Relaxed structures from a DFT study of SiH2CH3 adsorbed on Si-terminated NbSi2(10-12) precovered with 6.5 Br per nm²

They can include metastable forms and reference structures, such as a clean host or a free molecule. Learned potentials proposed many of the starting structures, and made any amorphous part.

A slab (Br10CH5Nb27Si61), relaxed in rev-vdW-DF2 with the first 45 atoms held:
104
Lattice="14.3393 0 0 -4.658 10.7008 0 0 0 25" pbc="T T F"
Si 10.837 1.617 6
Si 6.56 2.243 6.037
Si -0.275 5.184 6
Si 9.787 5.81 6.037
Si 2.952 8.751 6
Si -1.325 9.377 6.037
Si 13.782 0.504 6.487
Si 2.67 4.071 6.487
Si 5.897 7.638 6.487
Nb 8.364 0.541 6.881
Si 4.105 1.081 6.863
Nb 11.592 4.108 6.881
Si 7.332 4.648 6.863
Nb 0.479 7.674 6.881
Si 10.559 8.215 6.863
Nb 0.284 2.986 7.313
Nb 3.511 6.553 7.313
Nb 6.738 10.12 7.313
Nb 1.702 0.082 7.744
Nb 4.929 3.648 7.744
Nb 8.156 7.215 7.744
Si 9.119 3.031 7.763
Si -1.993 6.598 7.763
Si 1.234 10.165 7.763
Si 12.238 1.901 8.138
Si 1.126 5.468 8.138
Si 4.353 9.035 8.138
Si 6.803 2.023 8.588
Si 2.526 2.649 8.626
Si 10.03 5.59 8.588
Si 5.753 6.216 8.626
Si -1.082 9.157 8.588
Si 8.981 9.783 8.626
Si 9.748 0.911 9.076
Si -1.364 4.478 9.076
Si 1.863 8.045 9.076
Nb 4.331 0.947 9.47
Si 0.071 1.487 9.451
Nb 7.558 4.514 9.47
Si 3.298 5.054 9.451
Nb 10.785 8.081 9.47
Si 6.525 8.621 9.451
Nb 10.589 3.393 9.901
Nb -0.523 6.96 9.901
Nb 2.704 10.526 9.901
Nb 12.011 0.518 10.349
Si 5.086 3.434 10.321
Nb 0.904 4.056 10.306
Si 8.317 7.017 10.344
Nb 4.116 7.626 10.276
Si -2.822 10.566 10.312
Si 8.155 2.298 10.68
Si 11.442 5.832 10.711
Si 0.328 9.427 10.689
Si 12.882 3.08 11.105
Si 1.73 6.627 11.132
Si 5.926 5.988 11.211
Si 9.111 9.544 11.24
Si 4.96 10.203 11.202
Si 2.75 2.449 11.253
Si 5.711 1.322 11.724
Si -2.141 8.417 11.699
Si 8.939 4.864 11.777
Si 10.283 1.834 12.011
Nb 3.521 4.962 11.986
Nb 6.689 8.508 12.039
Nb 0.407 1.423 12.112
Si -0.663 5.45 12.089
Si 2.538 8.961 12.176
Nb 3.342 0.174 12.379
Nb 6.559 3.782 12.408
Nb 9.803 7.263 12.489
Nb 7.93 0.805 12.826
Nb 0.103 7.931 12.81
Si 1.206 4.067 12.901
Nb 11.262 4.289 12.85
Si 4.334 7.34 12.875
Si 12.376 1.377 13.007
Si 7.408 6.326 13.128
Si -3.715 9.652 13.081
Si 4.222 2.754 13.239
Si 8.863 3.077 13.508
Si -2.224 6.646 13.5
Si 0.93 10.263 13.491
Si 2.047 6.454 13.757
Si 4.633 9.53 13.83
Si -0.867 3.405 13.918
H 1.094 1.791 13.983
H 3.189 0.529 14.278
Br 7.281 10.037 14.325
Si 1.626 0.423 14.578
Br 6.507 5.088 14.903
Br 9.415 7.425 15.179
Br 6.654 0.579 15.296
Br 10.11 3.856 15.318
Br -1.104 7.602 15.312
Br 3.814 2.865 15.521
Br 2.234 6.046 15.992
Br 4.574 8.832 16.032
Br -0.581 3.166 16.169
C 1.452 0.291 16.433
H 0.407 0.056 16.676
H -2.571 10.153 16.754
H 1.759 1.213 16.939

A slab (Br10CH5Nb27Si61), relaxed in rev-vdW-DF2 with the first 45 atoms held:
104
Lattice="14.3393 0 0 -4.658 10.7008 0 0 0 25" pbc="T T F"
Si 10.837 1.617 6
Si 6.56 2.243 6.037
Si -0.275 5.184 6
Si 9.787 5.81 6.037
Si 2.952 8.751 6
Si -1.325 9.377 6.037
Si 13.782 0.504 6.487
Si 2.67 4.071 6.487
Si 5.897 7.638 6.487
Nb 8.364 0.541 6.881
Si 4.105 1.081 6.863
Nb 11.592 4.108 6.881
Si 7.332 4.648 6.863
Nb 0.479 7.674 6.881
Si 10.559 8.215 6.863
Nb 0.284 2.986 7.313
Nb 3.511 6.553 7.313
Nb 6.738 10.12 7.313
Nb 1.702 0.082 7.744
Nb 4.929 3.648 7.744
Nb 8.156 7.215 7.744
Si 9.119 3.031 7.763
Si -1.993 6.598 7.763
Si 1.234 10.165 7.763
Si 12.238 1.901 8.138
Si 1.126 5.468 8.138
Si 4.353 9.035 8.138
Si 6.803 2.023 8.588
Si 2.526 2.649 8.626
Si 10.03 5.59 8.588
Si 5.753 6.216 8.626
Si -1.082 9.157 8.588
Si 8.981 9.783 8.626
Si 9.748 0.911 9.076
Si -1.364 4.478 9.076
Si 1.863 8.045 9.076
Nb 4.331 0.947 9.47
Si 0.071 1.487 9.451
Nb 7.558 4.514 9.47
Si 3.298 5.054 9.451
Nb 10.785 8.081 9.47
Si 6.525 8.621 9.451
Nb 10.589 3.393 9.901
Nb -0.523 6.96 9.901
Nb 2.704 10.526 9.901
Nb 12.001 0.489 10.269
Si 5.056 3.425 10.338
Si 8.315 6.99 10.316
Nb 4.126 7.635 10.291
Si -2.814 10.58 10.338
Nb 0.899 4.086 10.382
Si 8.201 2.297 10.706
Si 11.408 5.869 10.687
Si 0.346 9.399 10.717
Si 1.744 6.667 11.123
Si 4.947 10.198 11.135
Si 2.705 2.45 11.245
Si 12.874 3.07 11.186
Si 5.934 5.968 11.187
Si 9.137 9.531 11.198
Si 8.938 4.874 11.738
Si -2.125 8.431 11.744
Si 5.705 1.33 11.771
Nb 3.535 4.987 11.968
Si -0.772 5.422 12.045
Nb 6.72 8.519 11.981
Nb 0.23 1.304 12.102
Si 2.576 9.005 12.124
Si 10.438 1.843 12.167
Nb 6.564 3.788 12.416
Nb 9.798 7.315 12.418
Nb 3.323 0.212 12.485
Nb 7.982 0.797 12.837
Nb 11.179 4.371 12.818
Si 12.172 0.192 12.866
Si 4.456 7.533 12.868
Nb 0.176 7.882 12.859
Si 7.419 6.332 13.09
Si -3.734 9.751 13.118
Si 1.278 5.089 13.231
Si 4.193 2.816 13.254
Si 8.855 3.118 13.497
Si -2.224 6.658 13.499
Si 0.958 10.243 13.521
Si 5.249 9.956 13.747
H 0.579 2.127 13.797
Si 12.623 2.402 13.766
Si 2.453 7.057 14.011
H 3.357 0.137 14.328
Si 1.793 1.032 14.292
Br 6.457 5.182 14.889
Br 9.638 8.489 14.938
Br 6.807 0.393 15.336
Br 9.934 4.175 15.293
Br 0.523 4.327 15.288
Br -1.081 7.627 15.306
Br 4.013 2.893 15.586
Br 5.691 9.386 15.919
Br 12.491 1.713 15.967
C 1.484 0.832 16.13
Br 2.857 6.983 16.227
H 0.609 0.198 16.312
H 2.381 0.368 16.566
H 1.316 1.808 16.6

A slab (Br10CH5Nb27Si61), relaxed in rev-vdW-DF2 with the first 45 atoms held:
104
Lattice="14.3393 0 0 -4.658 10.7008 0 0 0 25" pbc="T T F"
Si 10.837 1.617 6
Si 6.56 2.243 6.037
Si -0.275 5.184 6
Si 9.787 5.81 6.037
Si 2.952 8.751 6
Si -1.325 9.377 6.037
Si 13.782 0.504 6.487
Si 2.67 4.071 6.487
Si 5.897 7.638 6.487
Nb 8.364 0.541 6.881
Si 4.105 1.081 6.863
Nb 11.592 4.108 6.881
Si 7.332 4.648 6.863
Nb 0.479 7.674 6.881
Si 10.559 8.215 6.863
Nb 0.284 2.986 7.313
Nb 3.511 6.553 7.313
Nb 6.738 10.12 7.313
Nb 1.702 0.082 7.744
Nb 4.929 3.648 7.744
Nb 8.156 7.215 7.744
Si 9.119 3.031 7.763
Si -1.993 6.598 7.763
Si 1.234 10.165 7.763
Si 12.238 1.901 8.138
Si 1.126 5.468 8.138
Si 4.353 9.035 8.138
Si 6.803 2.023 8.588
Si 2.526 2.649 8.626
Si 10.03 5.59 8.588
Si 5.753 6.216 8.626
Si -1.082 9.157 8.588
Si 8.981 9.783 8.626
Si 9.748 0.911 9.076
Si -1.364 4.478 9.076
Si 1.863 8.045 9.076
Nb 4.331 0.947 9.47
Si 0.071 1.487 9.451
Nb 7.558 4.514 9.47
Si 3.298 5.054 9.451
Nb 10.785 8.081 9.47
Si 6.525 8.621 9.451
Nb 10.589 3.393 9.901
Nb -0.523 6.96 9.901
Nb 2.704 10.526 9.901
Nb 12.009 0.489 10.283
Si 5.094 3.467 10.335
Nb 0.886 4.069 10.289
Si 8.336 6.989 10.316
Nb 4.119 7.636 10.33
Si -2.803 10.572 10.317
Si 8.24 2.31 10.72
Si 11.449 5.847 10.701
Si 0.336 9.413 10.711
Si 12.831 3.05 11.141
Si 5.966 6.001 11.103
Si 4.952 10.202 11.143
Si 2.648 2.417 11.217
Si 1.738 6.673 11.204
Si 9.145 9.549 11.294
Si 5.79 1.31 11.674
Si -2.135 8.502 11.707
Si 8.974 4.859 11.759
Nb 0.273 1.363 11.992
Nb 6.756 8.527 11.98
Nb 3.532 4.969 12.166
Si -0.673 5.432 12.185
Si 2.593 8.949 12.248
Si 10.442 1.883 12.269
Nb 3.359 0.236 12.373
Nb 9.817 7.306 12.403
Nb 6.551 3.819 12.482
Nb 8.02 0.838 12.811
Nb 11.258 4.415 12.839
Si 12.239 0.247 12.896
Si 1.03 3.736 12.895
Nb 0.086 7.99 12.943
Si 4.23 2.658 13.019
Si 4.484 7.539 12.967
Si 7.413 6.286 13.124
Si -3.637 9.835 13.235
Si 1.038 10.322 13.462
Si -2.208 6.755 13.553
Si 12.917 2.557 13.7
Si 8.891 3.174 13.718
Si 5.263 9.954 13.725
Si 1.565 5.929 13.767
H 3.668 4.743 14.027
Si 5.261 5.343 14.159
H 5.993 3.723 14.293
Br 3.325 1.593 14.892
Br 8.758 6.907 14.973
Br 6.813 0.505 15.289
Br 11.881 5.421 15.457
Br -0.194 8.324 15.527
Br -3.719 9.75 15.512
Br 13.212 2.15 15.921
Br 5.674 9.553 15.947
Br 9.005 3.27 16.005
Br 1.719 5.38 15.998
C 5.272 5.632 16.012
H 4.787 6.581 16.272
H 6.318 5.65 16.354
H 4.744 4.808 16.514

A slab (Br10CH5Nb27Si61), relaxed in rev-vdW-DF2 with the first 45 atoms held:
104
Lattice="14.3393 0 0 -4.658 10.7008 0 0 0 25" pbc="T T F"
Si 10.837 1.617 6
Si 6.56 2.243 6.037
Si -0.275 5.184 6
Si 9.787 5.81 6.037
Si 2.952 8.751 6
Si -1.325 9.377 6.037
Si 13.782 0.504 6.487
Si 2.67 4.071 6.487
Si 5.897 7.638 6.487
Nb 8.364 0.541 6.881
Si 4.105 1.081 6.863
Nb 11.592 4.108 6.881
Si 7.332 4.648 6.863
Nb 0.479 7.674 6.881
Si 10.559 8.215 6.863
Nb 0.284 2.986 7.313
Nb 3.511 6.553 7.313
Nb 6.738 10.12 7.313
Nb 1.702 0.082 7.744
Nb 4.929 3.648 7.744
Nb 8.156 7.215 7.744
Si 9.119 3.031 7.763
Si -1.993 6.598 7.763
Si 1.234 10.165 7.763
Si 12.238 1.901 8.138
Si 1.126 5.468 8.138
Si 4.353 9.035 8.138
Si 6.803 2.023 8.588
Si 2.526 2.649 8.626
Si 10.03 5.59 8.588
Si 5.753 6.216 8.626
Si -1.082 9.157 8.588
Si 8.981 9.783 8.626
Si 9.748 0.911 9.076
Si -1.364 4.478 9.076
Si 1.863 8.045 9.076
Nb 4.331 0.947 9.47
Si 0.071 1.487 9.451
Nb 7.558 4.514 9.47
Si 3.298 5.054 9.451
Nb 10.785 8.081 9.47
Si 6.525 8.621 9.451
Nb 10.589 3.393 9.901
Nb -0.523 6.96 9.901
Nb 2.704 10.526 9.901
Nb 12 0.521 10.34
Si 5.087 3.427 10.322
Nb 0.903 4.056 10.297
Nb 4.115 7.62 10.275
Si -2.801 10.57 10.309
Si 8.321 7.012 10.353
Si 8.161 2.305 10.678
Si 11.448 5.84 10.722
Si 0.32 9.431 10.704
Si 12.861 3.113 11.124
Si 1.73 6.627 11.134
Si 5.925 5.983 11.208
Si 9.078 9.524 11.209
Si 4.965 10.215 11.218
Si 2.729 2.429 11.265
Si 5.68 1.332 11.745
Si 8.958 4.884 11.788
Si -2.15 8.421 11.754
Nb 0.35 1.422 11.945
Si 10.292 1.836 12.025
Nb 3.517 4.95 11.988
Nb 6.684 8.502 12.027
Si -0.63 5.422 12.116
Si 2.543 8.965 12.19
Nb 3.313 0.185 12.419
Nb 6.565 3.787 12.408
Nb 9.813 7.307 12.522
Nb 7.917 0.818 12.804
Nb 0.116 7.913 12.826
Si 1.228 3.935 12.896
Nb 11.278 4.289 12.859
Si 4.352 7.309 12.885
Si 12.395 1.339 12.992
Si 7.403 6.331 13.125
Si -3.681 9.852 13.056
Si 4.192 2.733 13.276
Si 8.879 3.082 13.505
Si -2.198 6.624 13.512
Si 0.918 10.266 13.498
Si 2.02 6.365 13.736
Si 4.583 9.487 13.811
Si -0.825 3.257 13.953
Br 7.288 9.972 14.31
Br 6.536 5.077 14.912
Br -2.551 10.592 14.989
Br 9.493 7.476 15.178
Br 6.698 0.584 15.296
Br 10.122 3.845 15.332
Br -0.992 7.41 15.337
Br 3.87 2.781 15.545
Br 2.329 5.979 15.969
Br -0.472 2.861 16.162
Si 4.652 9.084 16.174
H 5.596 7.94 16.385
H 3.291 8.685 16.628
H 9.416 0.83 16.719
H 10.975 0.04 17.051
C 5.227 10.616 17.11
H 4.948 10.517 18.171

A slab (Br10CH5Nb27Si61), relaxed in rev-vdW-DF2 with the first 45 atoms held:
104
Lattice="14.3393 0 0 -4.658 10.7008 0 0 0 25" pbc="T T F"
Si 10.837 1.617 6
Si 6.56 2.243 6.037
Si -0.275 5.184 6
Si 9.787 5.81 6.037
Si 2.952 8.751 6
Si -1.325 9.377 6.037
Si 13.782 0.504 6.487
Si 2.67 4.071 6.487
Si 5.897 7.638 6.487
Nb 8.364 0.541 6.881
Si 4.105 1.081 6.863
Nb 11.592 4.108 6.881
Si 7.332 4.648 6.863
Nb 0.479 7.674 6.881
Si 10.559 8.215 6.863
Nb 0.284 2.986 7.313
Nb 3.511 6.553 7.313
Nb 6.738 10.12 7.313
Nb 1.702 0.082 7.744
Nb 4.929 3.648 7.744
Nb 8.156 7.215 7.744
Si 9.119 3.031 7.763
Si -1.993 6.598 7.763
Si 1.234 10.165 7.763
Si 12.238 1.901 8.138
Si 1.126 5.468 8.138
Si 4.353 9.035 8.138
Si 6.803 2.023 8.588
Si 2.526 2.649 8.626
Si 10.03 5.59 8.588
Si 5.753 6.216 8.626
Si -1.082 9.157 8.588
Si 8.981 9.783 8.626
Si 9.748 0.911 9.076
Si -1.364 4.478 9.076
Si 1.863 8.045 9.076
Nb 4.331 0.947 9.47
Si 0.071 1.487 9.451
Nb 7.558 4.514 9.47
Si 3.298 5.054 9.451
Nb 10.785 8.081 9.47
Si 6.525 8.621 9.451
Nb 10.589 3.393 9.901
Nb -0.523 6.96 9.901
Nb 2.704 10.526 9.901
Nb 12 0.489 10.269
Si 5.056 3.426 10.338
Si 8.315 6.99 10.316
Nb 4.126 7.635 10.291
Si -2.815 10.58 10.338
Nb 0.9 4.086 10.382
Si 8.201 2.297 10.706
Si 11.409 5.869 10.687
Si 0.346 9.398 10.716
Si 1.745 6.667 11.123
Si 4.947 10.198 11.135
Si 2.705 2.451 11.245
Si 12.873 3.07 11.185
Si 5.934 5.968 11.187
Si 9.137 9.53 11.198
Si 8.938 4.874 11.738
Si -2.125 8.431 11.745
Si 5.705 1.329 11.77
Nb 3.536 4.987 11.968
Si -0.772 5.421 12.044
Nb 6.72 8.519 11.981
Nb 0.23 1.304 12.103
Si 2.576 9.005 12.124
Si 10.439 1.843 12.168
Nb 6.564 3.788 12.416
Nb 9.798 7.315 12.418
Nb 3.323 0.213 12.485
Nb 7.983 0.797 12.837
Nb 11.179 4.372 12.818
Si 12.174 0.192 12.866
Si 4.456 7.534 12.868
Nb 0.176 7.882 12.859
Si 7.419 6.331 13.09
Si -3.734 9.75 13.12
Si 1.277 5.088 13.23
Si 4.194 2.815 13.254
Si 8.856 3.118 13.497
Si -2.224 6.658 13.499
Si 0.958 10.243 13.521
Si 5.25 9.956 13.747
H 0.581 2.126 13.799
Si 12.621 2.403 13.766
Si 2.453 7.056 14.011
H 3.365 0.145 14.328
Si 1.793 1.03 14.292
Br 6.457 5.181 14.889
Br 9.637 8.487 14.939
Br 6.808 0.393 15.336
Br 9.933 4.175 15.293
Br 0.521 4.325 15.287
Br -1.081 7.627 15.305
Br 4.01 2.893 15.585
Br 5.691 9.385 15.919
Br 12.488 1.711 15.966
C 1.482 0.831 16.13
Br 2.855 6.983 16.227
H 0.603 0.202 16.311
H 2.375 0.364 16.569
H 1.316 1.808 16.598

A slab (Br10Nb27Si60), relaxed in rev-vdW-DF2 with the first 45 atoms held:
97
Lattice="14.3393 0 0 -4.658 10.7008 0 0 0 25" pbc="T T F"
Si 10.837 1.617 6
Si 6.56 2.243 6.037
Si -0.275 5.184 6
Si 9.787 5.81 6.037
Si 2.952 8.751 6
Si -1.325 9.377 6.037
Si 13.782 0.504 6.487
Si 2.67 4.071 6.487
Si 5.897 7.638 6.487
Nb 8.364 0.541 6.881
Si 4.105 1.081 6.863
Nb 11.592 4.108 6.881
Si 7.332 4.648 6.863
Nb 0.479 7.674 6.881
Si 10.559 8.215 6.863
Nb 0.284 2.986 7.313
Nb 3.511 6.553 7.313
Nb 6.738 10.12 7.313
Nb 1.702 0.082 7.744
Nb 4.929 3.648 7.744
Nb 8.156 7.215 7.744
Si 9.119 3.031 7.763
Si -1.993 6.598 7.763
Si 1.234 10.165 7.763
Si 12.238 1.901 8.138
Si 1.126 5.468 8.138
Si 4.353 9.035 8.138
Si 6.803 2.023 8.588
Si 2.526 2.649 8.626
Si 10.03 5.59 8.588
Si 5.753 6.216 8.626
Si -1.082 9.157 8.588
Si 8.981 9.783 8.626
Si 9.748 0.911 9.076
Si -1.364 4.478 9.076
Si 1.863 8.045 9.076
Nb 4.331 0.947 9.47
Si 0.071 1.487 9.451
Nb 7.558 4.514 9.47
Si 3.298 5.054 9.451
Nb 10.785 8.081 9.47
Si 6.525 8.621 9.451
Nb 10.589 3.393 9.901
Nb -0.523 6.96 9.901
Nb 2.704 10.526 9.901
Nb 12.008 0.492 10.271
Si 5.077 3.423 10.326
Nb 0.898 4.079 10.34
Si 8.323 7.003 10.324
Nb 4.13 7.629 10.29
Si -2.803 10.583 10.35
Si 8.207 2.3 10.705
Si 11.389 5.874 10.686
Si 0.337 9.411 10.72
Si 1.756 6.683 11.118
Si 4.958 10.202 11.136
Si 12.846 3.071 11.199
Si 5.96 5.985 11.205
Si 9.17 9.567 11.239
Si 2.672 2.42 11.268
Si 8.934 4.895 11.742
Si 5.739 1.316 11.752
Si -2.142 8.454 11.773
Nb 0.236 1.381 12.036
Nb 3.568 4.994 11.963
Si -0.821 5.41 12.013
Nb 6.736 8.522 11.986
Si 2.606 8.99 12.106
Si 10.427 1.832 12.158
Nb 3.39 0.184 12.441
Nb 6.571 3.785 12.424
Nb 9.803 7.36 12.435
Nb 8.006 0.788 12.841
Nb 11.162 4.382 12.824
Si 12.207 0.201 12.868
Si 4.448 7.516 12.88
Nb 0.17 7.861 12.869
Si 1.267 4.902 12.975
Si 4.231 2.77 13.098
Si 7.431 6.342 13.13
Si -3.641 9.914 13.143
Si 8.851 3.118 13.499
Si -2.225 6.657 13.511
Si 1.056 10.192 13.49
Si 5.248 9.909 13.749
Si 12.481 2.376 13.826
Si 2.409 6.818 13.942
Br 0.68 2.97 14.359
Br 6.41 5.147 14.903
Br 9.773 8.666 14.937
Br 3.57 1.446 14.967
Br 9.897 4.197 15.3
Br -0.995 7.449 15.345
Br 6.923 0.298 15.351
Br 5.593 9.223 15.913
Br 12.342 1.622 16.012
Br 2.741 6.32 16.137
